DFT results

Q: What does r2SCAN-D4/SMD//B3LYP-D4 give for H₂PO₄⁻-mediated Si–N bond breaking in the Si(NH₂)₂(OH)-N(SiH₃)₂ cluster model of silicon nitride in water (3 further explicit waters, etchant at 1 mol/L, associative path) (remark: this method missed its lab check)?
A: The relative free energy ΔG of the adduct INT3 at 25 °C with the separated reactants as reference is 3.8 kJ mol⁻¹, the free energy of the Si–N bond-breaking transition state TS4 relative to the isolated reactants at 25 °C is 6.4 kJ mol⁻¹ and the relative Gibbs energy of the post-reaction complex (25 °C, separated reactants as zero) is -25.4 kJ mol⁻¹.